DFT results

Calculations on BeHg3Se2Te2 (Pmm2) with DFT-PBEsol yield a reflectance at 589 nm of 35.60 %, a refractive index at 589 nm of 3.536, a refractive index at 193 nm of 1.629 and an extinction coefficient at 193 nm of 2.171. With r2SCAN-L, we obtain for HfNbLiCuSn4 (Pmm2) a reflectance at 589 nm of 55.96 %, a refractive index at 589 nm of 3.575, an extinction coefficient at 589 nm of 3.397, a refractive index at 193 nm of 1.013 and an extinction coefficient at 193 nm of 2.578. Calculations on Mo3Cr4 (C2/m, monoclinic) (+2.25% biaxial strain in the (001) plane) with MS2 yield a reflectance at 589 nm of 62.30 %, a refractive index at 589 nm of 4.070, an extinction coefficient at 589 nm of 4.181, a refractive index at 193 nm of 0.706 and an extinction coefficient at 193 nm of 2.814. With DFT-r2SCAN, we obtain for Hg2Cd2Se3Te (P3m1, trigonal) a reflectance at 589 nm of 25.73 %, a refractive index at 589 nm of 2.942, an extinction coefficient at 589 nm of 0.553, a refractive index at 193 nm of 1.937 and an extinction coefficient at 193 nm of 1.999. Calculations on IrMo3V4 (P4/mmm, tetragonal) with DFT-r2SCAN yield a reflectance at 589 nm of 63.35 % and a refractive index at 193 nm of 0.893. With DFT-r2SCAN, we obtain for Pd2RhY2LaGe3 (Amm2, orthorhombic) a reflectance at 589 nm of 50.09 %, a refractive index at 589 nm of 3.702, an extinction coefficient at 589 nm of 2.749, a refractive index at 193 nm of 1.417 and an extinction coefficient at 193 nm of 2.352. With DFT (LDA), we obtain for Cu2Pd3Sr (P6/mmm, hexagonal) a reflectance at 589 nm of 60.47 %, a refractive index at 589 nm of 2.699, an extinction coefficient at 589 nm of 3.692, a refractive index at 193 nm of 1.065 and an extinction coefficient at 193 nm of 1.312. With DFT-r2SCAN, we obtain for Al2In4NAs5 (P3m1, trigonal) (at 4.5 GPa) a reflectance at 589 nm of 29.30 %, a refractive index at 589 nm of 3.328, an extinction coefficient at 589 nm of 0.312, a refractive index at 193 nm of 1.521 and an extinction coefficient at 193 nm of 2.551. Calculations on AlYO2S (P4mm, tetragonal) with HSE06+BSE yield a reflectance at 589 nm of 14.84 % and a refractive index at 589 nm of 2.253. With DFT-r2SCAN, we obtain for Lu3ScSb4 (Pm-3m) (-1.5% uniaxial strain along [111]) a reflectance at 589 nm of 41.03 %, a refractive index at 589 nm of 3.648, a refractive index at 193 nm of 1.472 and an extinction coefficient at 193 nm of 2.016. In the lab, BN (F-43m) shows a refractive index of 2.1 (zinc blende, 300 K, infrared). With HSE06+BSE, we obtain for BN (F-43m) a reflectance at 589 nm of 14.76 %, a refractive index at 589 nm of 2.248, a refractive index at 193 nm of 2.583 and an extinction coefficient at 193 nm of 0.000. Calculations on PtCeSi (I41md, tetragonal) (at 1.5 GPa) with OFR2 yield a reflectance at 589 nm of 56.01 %, a refractive index at 589 nm of 2.406, an extinction coefficient at 589 nm of 3.206, a refractive index at 193 nm of 1.519 and an extinction coefficient at 193 nm of 1.901. Calculations on Ta2MoS4Se2 (P-6m2) with rev-vdW-DF2 yield a reflectance at 589 nm of 35.17 %, a refractive index at 589 nm of 3.824, an extinction coefficient at 589 nm of 0.569, a refractive index at 193 nm of 2.053 and an extinction coefficient at 193 nm of 2.032. Calculations on Nb3Ta5 (P4/mmm) with r2SCAN+rVV10 (remark: doubtful) yield a reflectance at 589 nm of 42.73 % and an extinction coefficient at 589 nm of 2.268. Calculations on B19 PtTi (Pmma, orthorhombic) with SG4 yield a reflectance at 589 nm of 49.34 %, a refractive index at 589 nm of 3.360, an extinction coefficient at 589 nm of 2.743, a refractive index at 193 nm of 1.564 and an extinction coefficient at 193 nm of 2.424. Calculations on sulfur trioxide (P6322, hexagonal) with DFT-PBEsol yield a reflectance at 589 nm of 26.41 %, a refractive index at 589 nm of 2.938, an extinction coefficient at 589 nm of 0.680, a refractive index at 193 nm of 2.378 and an extinction coefficient at 193 nm of 0.887.